Q: What does HSE06 give for interstitial Fe in diamond cubic Si (Fd-3m) (charge 0, spin 1, about Td symmetry, nucleus: Si with 4 Si at 2.36 Å, 5.94 Å from the atom with the most spin, mean of 12 alike) (remark: the isotropic part lacks core polarization)?
A: The Fermi-contact hyperfine coupling a for silicon-29 is 1.25 MHz and the ²⁹Si anisotropic HFCC A_aniso (A∥ = A_iso + 2A_aniso) is -0.08 MHz.

Task: estimate the PBEsol on HSE06 geometries result for interstitial C in 4H-SiC (P63mc) (4H polytype, charge -1, spin 1/2, about Cs symmetry, nucleus: Si with 4 C at 1.78 to 1.90 Å, 1.78 Å from the atom with the most spin, the lower in isotropic coupling's size of 2 such) (remark: the isotropic part lacks core polarization).
Answer: Fermi-contact hyperfine coupling a for silicon-29 22.2 MHz and ²⁹Si anisotropic HFCC A_aniso (A∥ = A_iso + 2A_aniso) 0.23 MHz

Q: What does HSE06 give for the B_Si–C_N pair in beta-Si3N4 (charge +1, spin 1/2, on the N site with 3 Si at a mean 1.73 Å, about C1 symmetry, nucleus: Si with 3 N at 1.72 to 1.73 Å and 1 C at 1.88 Å, 1.88 Å from the atom with the most spin) (remark: the isotropic part lacks core polarization)?
A: The Fermi-contact hyperfine coupling a for silicon-29 is 36.2 MHz and the ²⁹Si anisotropic HFCC A_aniso (A∥ = A_iso + 2A_aniso) is -2.33 MHz.

Task: estimate the DD-PBE0 on HSE06 geometries result for Ga on Si's site next to N on O's site in α-quartz SiO2 (P3221) (charge -1, spin 1/2, about C1 symmetry, nucleus: Si with 3 O at 1.62 to 1.63 Å and 1 N at 1.69 Å, 1.69 Å from the atom with the most spin) (remark: the isotropic part lacks core polarization).
Answer: Fermi-contact hyperfine coupling a for silicon-29 46.8 MHz and ²⁹Si anisotropic HFCC A_aniso (A∥ = A_iso + 2A_aniso) 1.34 MHz